Crystal & Symmetry & Theory & Unscreened plasma frequency [eV] & Root-mean-square Fermi velocity [×10⁵ m/s] & Figure of merit ρ_0λ [×10⁻¹⁶ Ω m²] & Minimum plasma frequency [eV] & Maximum plasma energy ħω_p [eV] & Figure of merit ρλ along the optimal transport axis [×10⁻¹⁶ Ω m²] \\
\hline
GdPdHg & P6̄2m, no. 189 & r2SCAN meta-GGA & 3.58 & 4.14 & 17.2 & 3.36 & 3.98 & 14.1 \\
ScPdGa5 & P4/mmm & r2SCAN meta-GGA & 5.97 & 8.79 & 12.6 & 4.11 & 6.71 & 10.2 \\
CoPt₂ & P3̄m1, no. 164 & r2SCAN meta-GGA & 6.60 & 5.34 & 6.75 & 2.46 & 7.89 & 4.76 \\
La₈PtSe₄S₃ & R3̄m, no. 166 & r2SCAN+rVV10 & 2.43 & 3.57 & 33.1 & 2.38 & 2.54 & 29.1 \\
FePd₂Au₂ & I4/mmm, no. 139 & r2SCAN meta-GGA & 5.15 & 6.38 & 13.1 & 5.14 & 5.15 & 12.9 \\
La₂C₂S & C2/c, no. 15 & r2SCAN meta-GGA & 2.61 & 4.36 & 34.6 & 1.43 & 3.42 & 22.2 \\
LaY₂Ru & Cmcm, no. 63 & r2SCAN meta-GGA & 2.46 & 2.59 & 22.7 & 2.08 & 2.90 & 17.8 \\
ZrCoGa & P6̄2m, no. 189 & r2SCAN meta-GGA & 2.49 & 2.48 & 21.7 & 2.08 & 3.16 & 15.1 \\